Relaxed structures from a DFT study of the reaction Ga-N-H* + SiH2Cl2 → Ga-N-SiH2Cl* + HCl (next cycle's ligand exchange; following N-H* + GaMe3 → N-GaMe2* + CH4 and then N-GaMe2* + NH3 → N-GaMe(NH2)* + CH4 and then N-GaMe(NH2)* + NH3 → N-Ga(NH2)2* + CH4; the grafted Ga is bonded to one N and one NH2 of the surface) on β-Si3N4(0001) with 6.0 NH2 and 6.0 NH per nm²

They can include metastable forms, forms that only their symmetry keeps from distorting, and reference structures, such as a clean host or a free molecule. Many lattices were held, and may come from another functional. Learned potentials proposed many of the starting structures, and made any amorphous part.

A slab (2 Cl, 1 Ga, 50 H, 71 N and 46 Si atoms), relaxed in r2SCAN+rVV10 with the first 60 atoms held:
170
Lattice="13.1581 0 0 -6.5791 11.3953 0 0 0 27.5" pbc="T T F"
H 10.907 0.976 6
H 6.859 1.361 6
H 1.971 1.461 6
H 4.328 4.775 6
H 0.28 5.159 6
H 8.55 5.26 6
H -2.251 8.573 6
H 6.859 8.958 6
H 1.971 9.058 6
H 4.546 1.866 6.36
H -0.657 2.727 6.36
H 9.268 3.005 6.359
H -2.033 5.664 6.36
H 5.922 6.525 6.36
H 2.69 6.803 6.359
H 4.546 9.463 6.36
H -0.657 10.323 6.36
H -3.89 10.602 6.359
N 8.772 0 7.197
Si 10.487 0.212 7.197
Si 7.731 1.378 7.197
Si 1.52 2.207 7.197
N -0.203 2.392 7.197
N 4.609 2.426 7.197
N 8.752 2.779 7.197
N 2.193 3.798 7.197
Si 3.908 4.011 7.197
Si 1.152 5.177 7.197
Si 8.099 6.006 7.197
N -1.97 6.225 7.197
N 6.376 6.19 7.197
N 2.173 6.577 7.197
N -4.386 7.597 7.197
Si -2.672 7.809 7.197
Si 7.731 8.975 7.197
Si 1.52 9.804 7.197
N -0.203 9.989 7.197
N 4.609 10.023 7.197
N -4.406 10.375 7.197
N 4.386 0 8.649
N 10.985 1.02 8.649
N 1.97 1.372 8.649
N 6.782 1.406 8.649
Si 5.059 1.591 8.649
Si -1.152 2.42 8.649
Si 9.251 3.586 8.649
N -2.193 3.798 8.649
N 4.406 4.818 8.649
N 0.203 5.205 8.649
N 8.549 5.171 8.649
Si -1.52 5.39 8.649
Si 5.427 6.218 8.649
Si 2.672 7.384 8.649
N 4.386 7.597 8.649
N -2.173 8.617 8.649
N 1.97 8.969 8.649
N 6.782 9.003 8.649
Si 5.059 9.188 8.649
Si -1.152 10.017 8.649
Si -3.908 11.183 8.649
Si 10.501 0.193 10.103
Si 7.745 1.389 10.095
Si 1.503 2.209 10.099
N -0.221 2.395 10.095
N 4.617 2.418 10.086
N 8.763 2.792 10.092
N 2.191 3.8 10.126
Si 3.912 4 10.099
Si 1.157 5.187 10.1
Si 8.085 6.015 10.099
N -1.966 6.21 10.094
N 6.356 6.193 10.103
N 2.183 6.589 10.097
N 8.766 7.604 10.122
Si -2.67 7.797 10.101
Si 7.727 8.992 10.115
Si 1.509 9.808 10.089
N -0.213 9.981 10.092
N 4.62 9.999 10.119
N -4.403 10.39 10.087
N 2.199 11.393 10.122
N 1.951 1.377 11.548
N 6.801 1.419 11.539
Si 5.086 1.572 11.528
Si 9.241 3.615 11.546
N 8.538 5.188 11.548
N 1.955 8.97 11.548
Si -1.165 9.99 11.549
Si -3.895 11.207 11.531
N 10.993 0.999 11.555
Si -1.167 2.409 11.556
N 4.4 4.802 11.562
N 0.214 5.223 11.554
Si -1.508 5.39 11.558
Si 5.419 6.205 11.57
Si 2.672 7.395 11.553
N -2.158 8.586 11.554
N 6.8 9.031 11.591
Si 5.077 9.203 11.621
N -2.177 11.387 11.608
N 10.962 3.8 11.653
N 4.385 7.598 11.682
N -0.163 2.426 12.942
N 4.547 2.412 12.9
N 8.717 2.754 12.924
N 6.42 6.194 12.95
N -2.003 6.253 12.946
N -0.165 10.004 12.945
N -4.351 10.343 12.908
Si 10.476 0.224 13.021
Si 7.703 1.384 13.017
Si 1.534 2.196 13.017
Si 3.891 3.973 12.995
Si 1.138 5.154 13.017
Si 8.115 6.013 13.017
N 2.166 6.534 12.954
Si -2.678 7.824 13.028
Si 7.782 8.995 13.043
Si 1.523 9.855 12.956
N 4.535 10.031 13.027
N 8.764 0.022 13.141
N -4.381 7.592 13.142
N 2.185 3.793 13.166
H 4.158 1.778 13.598
H -0.456 3.168 13.583
H -2.422 5.623 13.631
H 2.932 6.442 13.618
H -3.607 10.318 13.604
H -0.5 10.7 13.616
H 9.407 2.84 13.662
H 6 6.677 13.751
N 6.709 1.287 14.404
N 2.104 1.377 14.422
N 0.141 5.071 14.422
N 8.669 5.198 14.438
N -2.276 8.724 14.433
N 2.052 9.017 14.448
N 10.909 1.064 14.473
H 11.759 1.611 14.474
N 4.375 4.735 14.469
H 1.714 8.054 14.488
H 1.841 0.412 14.566
H 6.031 2.013 14.58
H 8.264 4.293 14.637
H 5.374 4.798 14.628
H -0.535 5.807 14.569
Ga 4.07 9.045 14.589
N 7.066 9.209 14.582
H 6.542 10.074 14.64
H -1.323 8.946 14.671
H 4.372 6.565 14.949
H 10.174 1.471 15.037
H 6.54 8.442 14.997
N 4.777 7.458 15.229
H -2.86 8.579 15.244
H 7.153 0.949 15.253
H 2.042 1.906 15.283
H 3.924 4.318 15.276
H 0.628 4.834 15.277
H 8.643 5.784 15.265
H 1.701 9.555 15.257
H 4.364 11.137 15.874
H 4.81 7.471 16.248
N 4.45 10.172 16.233
H 5.436 10 16.436
Cl 1.782 11.184 16.855
H 2.561 8.704 17.631
Si 3.527 9.807 17.742
Cl 5.141 8.526 18.514
H 3.595 10.77 18.845

A slab (2 Cl, 1 Ga, 50 H, 71 N and 46 Si atoms), relaxed in r2SCAN+rVV10 with the first 60 atoms held:
170
Lattice="13.1581 0 0 -6.5791 11.3953 0 0 0 27.5" pbc="T T F"
H 10.907 0.976 6
H 6.859 1.361 6
H 1.971 1.461 6
H 4.328 4.775 6
H 0.28 5.159 6
H 8.55 5.26 6
H -2.251 8.573 6
H 6.859 8.958 6
H 1.971 9.058 6
H 4.546 1.866 6.36
H -0.657 2.727 6.36
H 9.268 3.005 6.359
H -2.033 5.664 6.36
H 5.922 6.525 6.36
H 2.69 6.803 6.359
H 4.546 9.463 6.36
H -0.657 10.323 6.36
H -3.89 10.602 6.359
N 8.772 0 7.197
Si 10.487 0.212 7.197
Si 7.731 1.378 7.197
Si 1.52 2.207 7.197
N -0.203 2.392 7.197
N 4.609 2.426 7.197
N 8.752 2.779 7.197
N 2.193 3.798 7.197
Si 3.908 4.011 7.197
Si 1.152 5.177 7.197
Si 8.099 6.006 7.197
N -1.97 6.225 7.197
N 6.376 6.19 7.197
N 2.173 6.577 7.197
N -4.386 7.597 7.197
Si -2.672 7.809 7.197
Si 7.731 8.975 7.197
Si 1.52 9.804 7.197
N -0.203 9.989 7.197
N 4.609 10.023 7.197
N -4.406 10.375 7.197
N 4.386 0 8.649
N 10.985 1.02 8.649
N 1.97 1.372 8.649
N 6.782 1.406 8.649
Si 5.059 1.591 8.649
Si -1.152 2.42 8.649
Si 9.251 3.586 8.649
N -2.193 3.798 8.649
N 4.406 4.818 8.649
N 0.203 5.205 8.649
N 8.549 5.171 8.649
Si -1.52 5.39 8.649
Si 5.427 6.218 8.649
Si 2.672 7.384 8.649
N 4.386 7.597 8.649
N -2.173 8.617 8.649
N 1.97 8.969 8.649
N 6.782 9.003 8.649
Si 5.059 9.188 8.649
Si -1.152 10.017 8.649
Si -3.908 11.183 8.649
Si 10.502 0.19 10.1
Si 7.746 1.392 10.095
Si 1.505 2.211 10.097
N -0.218 2.397 10.092
N 4.619 2.418 10.088
N 8.762 2.795 10.093
N 2.193 3.801 10.128
Si 3.913 4.001 10.099
Si 1.157 5.187 10.1
Si 8.085 6.012 10.101
N -1.965 6.212 10.093
N 6.357 6.193 10.101
N 2.184 6.588 10.094
N 8.765 7.603 10.125
Si -2.671 7.797 10.1
Si 7.724 8.991 10.12
Si 1.509 9.808 10.087
N -0.213 9.984 10.091
N 4.618 9.997 10.121
N -4.403 10.389 10.088
N 2.197 11.393 10.122
N 10.991 1.003 11.543
N 1.96 1.38 11.544
N 6.801 1.421 11.544
Si 5.086 1.575 11.532
Si 2.677 7.394 11.548
N 1.954 8.968 11.541
Si -1.165 9.994 11.546
Si -3.896 11.207 11.532
Si -1.166 2.409 11.551
Si 9.243 3.61 11.555
N -2.194 3.801 11.647
N 4.407 4.8 11.561
N 0.215 5.222 11.553
N 8.533 5.183 11.552
Si -1.508 5.389 11.556
Si 5.421 6.209 11.568
N -2.16 8.591 11.551
N 6.798 9.034 11.597
Si 5.072 9.205 11.633
N -2.178 11.39 11.611
N 4.387 7.597 11.674
N -0.153 2.419 12.928
N 4.56 2.416 12.913
N 8.74 2.75 12.94
N -2.005 6.255 12.943
N 2.175 6.521 12.943
Si 1.529 9.856 12.948
N -0.162 10.014 12.937
N -4.354 10.35 12.915
Si 10.493 0.23 13.012
Si 7.721 1.387 13.009
Si 1.538 2.198 13.011
Si 3.898 3.979 12.996
Si 1.139 5.148 13.013
Si 8.119 6.016 13.017
N 6.421 6.201 12.952
Si -2.683 7.824 13.019
N 4.531 10.031 13.035
N -4.384 7.599 13.14
Si 7.775 9.004 13.055
N 8.772 0.02 13.153
N 2.193 3.792 13.168
H 4.149 1.782 13.599
H 9.515 2.665 13.606
H -0.485 3.105 13.608
H -2.443 5.625 13.618
H 2.953 6.422 13.593
H -3.607 10.324 13.607
H -0.497 10.709 13.608
H 6.008 6.707 13.739
H 1.757 7.976 14.33
N 10.858 1.227 14.375
N 6.723 1.281 14.416
N 2.109 1.381 14.421
N 0.144 5.079 14.419
N 8.695 5.204 14.427
N -2.266 8.729 14.424
N 2.037 8.959 14.399
H 11.827 1.464 14.536
N 4.379 4.769 14.459
H -0.553 5.8 14.544
H 1.84 0.418 14.569
H 6.055 2.022 14.576
H 8.41 4.247 14.581
H 5.379 4.851 14.605
H -1.298 8.91 14.641
N 7.078 9.197 14.605
Ga 4.059 9.168 14.684
H 6.568 10.065 14.721
H 4.363 6.642 14.945
H 6.527 8.436 15.002
H 10.4 0.91 15.223
H -2.825 8.552 15.247
H 1.621 9.38 15.228
H 7.23 1.049 15.261
H 2.054 1.92 15.275
H 3.937 4.365 15.276
H 0.629 4.868 15.281
H 8.654 5.754 15.276
N 4.759 7.524 15.265
N 4.041 10.288 16.23
H 4.724 7.499 16.281
H 4.814 10.944 16.262
H 4.171 9.695 17.047
Cl -0.079 10.377 17.012
Cl 2.016 7.967 17.969
Si 1.179 9.754 18.501
H 2.238 10.754 18.695
H 0.362 9.529 19.705

A slab (2 Cl, 1 Ga, 50 H, 71 N and 46 Si atoms), relaxed in r2SCAN+rVV10 with the first 60 atoms held:
170
Lattice="13.1581 0 0 -6.5791 11.3953 0 0 0 27.5" pbc="T T F"
H 10.907 0.976 6
H 6.859 1.361 6
H 1.971 1.461 6
H 4.328 4.775 6
H 0.28 5.159 6
H 8.55 5.26 6
H -2.251 8.573 6
H 6.859 8.958 6
H 1.971 9.058 6
H 4.546 1.866 6.36
H -0.657 2.727 6.36
H 9.268 3.005 6.359
H -2.033 5.664 6.36
H 5.922 6.525 6.36
H 2.69 6.803 6.359
H 4.546 9.463 6.36
H -0.657 10.323 6.36
H -3.89 10.602 6.359
N 8.772 0 7.197
Si 10.487 0.212 7.197
Si 7.731 1.378 7.197
Si 1.52 2.207 7.197
N -0.203 2.392 7.197
N 4.609 2.426 7.197
N 8.752 2.779 7.197
N 2.193 3.798 7.197
Si 3.908 4.011 7.197
Si 1.152 5.177 7.197
Si 8.099 6.006 7.197
N -1.97 6.225 7.197
N 6.376 6.19 7.197
N 2.173 6.577 7.197
N -4.386 7.597 7.197
Si -2.672 7.809 7.197
Si 7.731 8.975 7.197
Si 1.52 9.804 7.197
N -0.203 9.989 7.197
N 4.609 10.023 7.197
N -4.406 10.375 7.197
N 4.386 0 8.649
N 10.985 1.02 8.649
N 1.97 1.372 8.649
N 6.782 1.406 8.649
Si 5.059 1.591 8.649
Si -1.152 2.42 8.649
Si 9.251 3.586 8.649
N -2.193 3.798 8.649
N 4.406 4.818 8.649
N 0.203 5.205 8.649
N 8.549 5.171 8.649
Si -1.52 5.39 8.649
Si 5.427 6.218 8.649
Si 2.672 7.384 8.649
N 4.386 7.597 8.649
N -2.173 8.617 8.649
N 1.97 8.969 8.649
N 6.782 9.003 8.649
Si 5.059 9.188 8.649
Si -1.152 10.017 8.649
Si -3.908 11.183 8.649
N 8.776 0 10.117
Si 10.496 0.202 10.098
Si 7.742 1.39 10.097
Si 1.506 2.207 10.102
N -0.218 2.399 10.093
N 4.612 2.408 10.088
N 8.759 2.796 10.095
N 2.191 3.797 10.121
Si 3.912 3.997 10.107
Si 1.159 5.186 10.102
Si 8.085 6.013 10.1
N -1.96 6.212 10.097
N 6.359 6.194 10.1
N 2.183 6.589 10.096
N -4.387 7.604 10.13
Si -2.665 7.797 10.103
Si 7.733 8.989 10.1
Si 1.51 9.809 10.091
N -0.216 9.977 10.097
N 4.617 10.01 10.104
N -4.403 10.388 10.094
N 10.989 1.018 11.542
N 6.794 1.405 11.539
Si 5.077 1.56 11.533
Si 9.244 3.618 11.547
N 1.97 8.978 11.544
N 1.949 1.37 11.553
Si -1.159 2.416 11.555
N 4.403 4.793 11.565
N 0.223 5.235 11.561
N 8.545 5.197 11.553
Si -1.498 5.393 11.562
Si 5.409 6.197 11.559
Si 2.675 7.398 11.551
N -2.165 8.586 11.565
N 6.787 9.011 11.558
Si 5.063 9.205 11.588
Si -1.155 9.986 11.562
Si -3.912 11.195 11.556
N -2.19 11.368 11.637
N -2.192 3.806 11.656
N 4.387 7.601 11.661
N -0.149 2.433 12.938
N 4.564 2.398 12.905
N 8.703 2.764 12.923
N 6.423 6.212 12.931
N -4.412 10.319 12.94
Si 10.48 0.239 13.005
Si 7.701 1.382 13.016
Si 1.553 2.217 13.018
Si 3.927 3.966 13.038
Si 1.165 5.165 13.02
Si 8.107 5.999 13.027
N -2.011 6.251 12.951
N 2.185 6.545 12.957
Si -2.68 7.82 13.032
Si 7.732 8.946 12.994
Si 1.561 9.851 12.97
N -0.139 9.992 12.952
N 4.565 10.062 12.982
N 8.774 0.034 13.13
N 2.207 3.808 13.139
N 8.768 7.589 13.191
H 4.178 1.772 13.61
H -0.444 3.17 13.583
H -2.407 5.61 13.638
H -3.645 10.258 13.614
H -0.465 10.699 13.618
H 9.387 2.852 13.666
H 2.934 6.556 13.651
H 5.917 6.49 13.767
N 6.735 1.266 14.424
N 2.129 1.415 14.422
N 0.169 5.077 14.427
N -2.263 8.739 14.429
N 2.164 9.054 14.44
N 10.918 1.08 14.454
H 11.775 1.618 14.459
N 4.508 4.509 14.546
N 8.642 5.181 14.453
H 1.812 8.102 14.525
N 6.731 9.063 14.461
H 1.889 0.46 14.626
H 6.027 1.955 14.629
H 5.512 4.384 14.63
H -0.491 5.825 14.593
H -1.293 8.978 14.583
Ga 4.316 9.048 14.562
H 8.242 4.277 14.663
H 6.718 10.052 14.702
H 4.303 5.459 14.862
H 10.187 1.501 15.013
H 2.284 1.977 15.247
H 7.179 8.577 15.236
H 7.192 0.915 15.26
H 0.659 4.816 15.274
H 8.678 5.758 15.283
N 4.353 7.303 15.258
H -2.716 8.462 15.29
H 1.85 9.608 15.251
H 4.377 11.177 15.846
H 3.563 7.219 15.899
H 5.155 7.219 15.882
N 4.551 10.227 16.215
H 5.542 10.153 16.437
Cl 1.882 11.118 16.957
H 2.754 8.615 17.597
Si 3.67 9.761 17.71
Cl 5.398 8.491 18.333
H 3.758 10.63 18.887

A slab (2 Cl, 1 Ga, 50 H, 71 N and 46 Si atoms), relaxed in r2SCAN+rVV10 with the first 60 atoms held:
170
Lattice="13.1581 0 0 -6.5791 11.3953 0 0 0 27.5" pbc="T T F"
H 10.907 0.976 6
H 6.859 1.361 6
H 1.971 1.461 6
H 4.328 4.775 6
H 0.28 5.159 6
H 8.55 5.26 6
H -2.251 8.573 6
H 6.859 8.958 6
H 1.971 9.058 6
H 4.546 1.866 6.36
H -0.657 2.727 6.36
H 9.268 3.005 6.359
H -2.033 5.664 6.36
H 5.922 6.525 6.36
H 2.69 6.803 6.359
H 4.546 9.463 6.36
H -0.657 10.323 6.36
H -3.89 10.602 6.359
N 8.772 0 7.197
Si 10.487 0.212 7.197
Si 7.731 1.378 7.197
Si 1.52 2.207 7.197
N -0.203 2.392 7.197
N 4.609 2.426 7.197
N 8.752 2.779 7.197
N 2.193 3.798 7.197
Si 3.908 4.011 7.197
Si 1.152 5.177 7.197
Si 8.099 6.006 7.197
N -1.97 6.225 7.197
N 6.376 6.19 7.197
N 2.173 6.577 7.197
N -4.386 7.597 7.197
Si -2.672 7.809 7.197
Si 7.731 8.975 7.197
Si 1.52 9.804 7.197
N -0.203 9.989 7.197
N 4.609 10.023 7.197
N -4.406 10.375 7.197
N 4.386 0 8.649
N 10.985 1.02 8.649
N 1.97 1.372 8.649
N 6.782 1.406 8.649
Si 5.059 1.591 8.649
Si -1.152 2.42 8.649
Si 9.251 3.586 8.649
N -2.193 3.798 8.649
N 4.406 4.818 8.649
N 0.203 5.205 8.649
N 8.549 5.171 8.649
Si -1.52 5.39 8.649
Si 5.427 6.218 8.649
Si 2.672 7.384 8.649
N 4.386 7.597 8.649
N -2.173 8.617 8.649
N 1.97 8.969 8.649
N 6.782 9.003 8.649
Si 5.059 9.188 8.649
Si -1.152 10.017 8.649
Si -3.908 11.183 8.649
Si 10.493 0.201 10.096
Si 7.742 1.387 10.096
Si 1.505 2.21 10.097
N -0.217 2.389 10.091
N 4.62 2.419 10.093
N 8.756 2.791 10.089
N 2.196 3.797 10.119
Si 3.914 4.005 10.104
Si 1.156 5.182 10.099
Si 8.091 6.004 10.1
N -1.964 6.211 10.093
N 6.363 6.203 10.103
N 2.182 6.587 10.102
N -4.386 7.599 10.123
Si -2.664 7.795 10.099
Si 7.733 8.981 10.099
Si 1.512 9.805 10.104
N -0.214 9.982 10.092
N 4.623 10.011 10.114
N -4.405 10.386 10.093
N 2.195 11.394 10.115
N 10.98 1.012 11.535
N 1.953 1.373 11.549
N 6.797 1.41 11.546
Si 5.084 1.583 11.544
N 0.203 5.182 11.538
N 8.559 5.18 11.544
Si -1.509 5.372 11.549
Si -1.159 10 11.549
Si -3.901 11.206 11.54
Si -1.164 2.405 11.551
Si 9.244 3.596 11.551
N 10.961 3.789 11.644
N 4.399 4.817 11.565
Si 5.411 6.226 11.562
Si 2.667 7.405 11.558
N 4.382 7.613 11.639
N -2.163 8.594 11.553
N 1.969 8.988 11.567
N 6.792 8.996 11.575
Si 5.061 9.207 11.604
N -2.187 11.392 11.631
N -0.159 2.408 12.936
N 4.574 2.444 12.925
N 8.735 2.733 12.932
N -2.005 6.236 12.939
N 2.137 6.53 12.926
N -0.166 10.005 12.936
N -4.374 10.329 12.931
Si 10.487 0.235 13.004
Si 7.727 1.357 13.007
Si 1.534 2.212 13.006
Si 3.877 4 13.005
Si 1.123 5.16 13.01
Si 8.116 5.988 13.015
N 6.415 6.219 12.961
Si -2.664 7.804 13.011
Si 7.791 8.95 12.97
Si 1.53 9.821 13.025
N 4.614 10.069 13.018
N 8.785 0.001 13.139
N 2.177 3.804 13.124
N 8.783 7.575 13.131
H 4.142 1.815 13.605
H 9.51 2.652 13.597
H -0.482 3.106 13.61
H -2.43 5.61 13.626
H -3.587 10.239 13.581
H -0.496 10.695 13.615
H 5.934 5.687 13.693
H 2.214 7.073 13.778
N 6.735 1.237 14.415
N 10.856 1.226 14.366
N 2.139 1.415 14.412
N 0.153 5.088 14.427
N 8.641 5.172 14.43
N -2.28 8.72 14.423
H 1.925 0.44 14.547
H 11.816 1.493 14.528
H 8.405 4.192 14.509
N 4.441 4.722 14.48
H -0.545 5.811 14.542
N 1.945 8.996 14.5
H 6.038 1.947 14.581
H 4.989 6.957 14.596
H -1.313 8.976 14.567
N 6.968 9.123 14.559
Ga 5.013 9.446 14.745
H 1.231 8.409 14.918
H 5.09 4.149 15.007
H 3.522 7.586 14.952
H 7.413 9.915 15.021
H 3.694 5.009 15.106
H 10.389 0.929 15.213
N 4.504 7.587 15.24
H 7.154 8.32 15.179
H 2.303 9.615 15.225
H 7.223 0.982 15.264
H 2.087 1.943 15.273
H 0.692 4.983 15.28
H 8.443 5.667 15.294
H -2.696 8.366 15.276
N 4.459 10.372 16.267
H 4.961 11.23 16.458
Cl 2.334 6.504 16.869
Si 4.582 6.902 16.916
Cl 6.885 7.125 16.955
H 4.802 5.47 17.14
H 4.545 9.798 17.101
H 4.447 7.886 17.996

A slab (2 Cl, 1 Ga, 50 H, 71 N and 46 Si atoms), relaxed in r2SCAN+rVV10 with the first 60 atoms held:
170
Lattice="13.1581 0 0 -6.5791 11.3953 0 0 0 27.5" pbc="T T F"
H 10.907 0.976 6
H 6.859 1.361 6
H 1.971 1.461 6
H 4.328 4.775 6
H 0.28 5.159 6
H 8.55 5.26 6
H -2.251 8.573 6
H 6.859 8.958 6
H 1.971 9.058 6
H 4.546 1.866 6.36
H -0.657 2.727 6.36
H 9.268 3.005 6.359
H -2.033 5.664 6.36
H 5.922 6.525 6.36
H 2.69 6.803 6.359
H 4.546 9.463 6.36
H -0.657 10.323 6.36
H -3.89 10.602 6.359
N 8.772 0 7.197
Si 10.487 0.212 7.197
Si 7.731 1.378 7.197
Si 1.52 2.207 7.197
N -0.203 2.392 7.197
N 4.609 2.426 7.197
N 8.752 2.779 7.197
N 2.193 3.798 7.197
Si 3.908 4.011 7.197
Si 1.152 5.177 7.197
Si 8.099 6.006 7.197
N -1.97 6.225 7.197
N 6.376 6.19 7.197
N 2.173 6.577 7.197
N -4.386 7.597 7.197
Si -2.672 7.809 7.197
Si 7.731 8.975 7.197
Si 1.52 9.804 7.197
N -0.203 9.989 7.197
N 4.609 10.023 7.197
N -4.406 10.375 7.197
N 4.386 0 8.649
N 10.985 1.02 8.649
N 1.97 1.372 8.649
N 6.782 1.406 8.649
Si 5.059 1.591 8.649
Si -1.152 2.42 8.649
Si 9.251 3.586 8.649
N -2.193 3.798 8.649
N 4.406 4.818 8.649
N 0.203 5.205 8.649
N 8.549 5.171 8.649
Si -1.52 5.39 8.649
Si 5.427 6.218 8.649
Si 2.672 7.384 8.649
N 4.386 7.597 8.649
N -2.173 8.617 8.649
N 1.97 8.969 8.649
N 6.782 9.003 8.649
Si 5.059 9.188 8.649
Si -1.152 10.017 8.649
Si -3.908 11.183 8.649
Si 10.494 0.2 10.097
Si 7.743 1.388 10.096
Si 1.504 2.206 10.1
N -0.22 2.399 10.093
N 4.614 2.411 10.089
N 8.756 2.797 10.094
N 2.191 3.797 10.128
Si 3.912 3.998 10.103
Si 1.157 5.186 10.101
Si 8.082 6.012 10.103
N -1.965 6.213 10.093
N 6.355 6.193 10.104
N 2.184 6.586 10.094
N -4.389 7.602 10.131
Si -2.667 7.798 10.103
Si 7.732 8.988 10.105
Si 1.51 9.805 10.094
N -0.214 9.973 10.097
N 4.618 10.009 10.103
N -4.397 10.385 10.09
N 2.195 11.393 10.118
N 10.978 1.02 11.538
N 1.949 1.361 11.548
N 6.799 1.408 11.541
Si 5.084 1.563 11.533
Si -1.172 2.416 11.55
Si 9.234 3.618 11.549
N 1.969 8.97 11.545
Si -3.893 11.194 11.541
N 4.401 4.798 11.566
N 0.21 5.228 11.554
N 8.531 5.194 11.559
Si -1.512 5.392 11.558
Si 5.416 6.205 11.574
Si 2.677 7.393 11.55
N -2.164 8.586 11.565
N 6.793 9.021 11.569
Si 5.066 9.211 11.591
Si -1.145 9.98 11.567
N -2.173 11.371 11.632
N 10.956 3.806 11.652
N 4.388 7.604 11.667
N -0.167 2.423 12.936
N 4.553 2.408 12.902
N 8.703 2.758 12.925
N -2.027 6.247 12.947
N 2.182 6.521 12.945
N -4.367 10.323 12.925
Si 10.478 0.24 13.004
Si 7.704 1.375 13.018
Si 1.53 2.194 13.009
Si 3.89 3.966 13.003
Si 1.144 5.154 13.011
Si 8.088 6.005 13.033
N 6.4 6.204 12.964
Si -2.692 7.818 13.03
Si 7.746 8.979 13.01
Si 1.576 9.833 12.983
N -0.128 9.978 12.959
N 4.567 10.071 12.974
N 8.772 0.025 13.136
N 2.179 3.785 13.147
N 8.754 7.595 13.187
H 4.176 1.779 13.61
H -0.454 3.168 13.577
H -2.443 5.608 13.625
H 2.968 6.404 13.584
H -3.592 10.242 13.587
H -0.457 10.682 13.627
H 9.385 2.854 13.667
H 5.941 6.645 13.784
N 6.726 1.27 14.419
N 2.11 1.382 14.414
N 0.14 5.071 14.414
N 8.651 5.184 14.45
N -2.267 8.734 14.427
N 2.215 9.017 14.43
H 1.923 0.397 14.527
N 10.904 1.086 14.455
H 11.756 1.63 14.464
N 4.309 4.716 14.487
H 1.899 8.05 14.497
N 6.811 9.203 14.487
H 6.057 1.999 14.619
H 8.233 4.284 14.649
H -0.528 5.817 14.555
H -1.295 8.956 14.586
Ga 4.384 9.064 14.567
H 5.275 4.935 14.683
H 6.926 10.171 14.773
H 10.166 1.499 15.009
H 4.093 6.664 15.21
N 4.815 7.374 15.208
H 7.12 8.602 15.246
H 7.178 0.915 15.256
H 2.043 1.888 15.286
H 3.868 4.287 15.292
H 0.631 4.851 15.271
H 8.64 5.763 15.281
H -2.73 8.464 15.285
H 1.895 9.537 15.259
H 4.363 11.188 15.844
H 5.122 7.477 16.176
N 4.552 10.244 16.223
H 5.543 10.194 16.447
Cl 1.848 11.087 16.933
H 2.787 8.601 17.596
Si 3.662 9.775 17.711
Cl 5.42 8.564 18.389
H 3.717 10.662 18.877
